{"compound": "alpha-AlF3(11-20)", "system": "ligand transfer F* + SiCl4 → Cl* + SiFCl3, which hands Cl to a top Al atom (originally bonded to 5 F), 1.39 nm² cell", "method": "ωB97M-V//r2SCAN+rVV10", "remark": "r2SCAN+rVV10 missed its lab check on barriers; a more strongly bound state lies off this path", "effective barrier including desorption, defined as the largest rise from any state to a later state [eV]": 0.57}